Simulation summary

[r2SCAN+rVV10] polar orthorhombic (Pca21) Hf0.5Zr0.5O2, (011) film at -3% biaxial strain, one quasi-random Hf16Zr16O64 cell: mean BEC of Hf = 5.25 e, mean BEC of Zr = 5.35 e, mean BEC of O = -2.65 e